First-principles data

formula; space group; theory; result
WMn2Ga; Fm-3m; GGA-PBEsol; "density of states N(E) averaged over approximately EF ± 0.2 eV 0.795 states/eV per atom; mean Fermi velocity ⟨vF⟩ 2.169 10⁵ m/s; spin polarization P close to the Fermi level -65.43 %; maximum atom-resolved spin moment 0.553 Bohr magnetons"
SrMgAu2Al2; P-3m1; HSEsol+SOC; density of states N(E) averaged over approximately EF ± 0.2 eV 0.299 states/eV per atom